Calculated properties

At the r2SCAN + spin-orbit coupling level, Cu6NiGeS8 (F-43m) shows a Cu orbital moment for magnetization along the a axis of 0.003 Bohr magnetons and a Ni orbital moment for magnetization along the a axis of 0.061 Bohr magnetons.

At the r2SCAN level, Be$_2$Ru (No. 194) shows a DOS at the Fermi level of 0.61 per eV per atom.

At the r2SCAN level, CuPd4Se8 (R-3m) shows a spectral extent of optical hyperbolicity of 0.00 eV and an average interband contribution to Im(ε) in the 800–2500 nm range of 29.

According to r2SCAN, C$_4$CaO$_4$ (No. 141) has a splitting of the top two valence bands of 0.00 eV.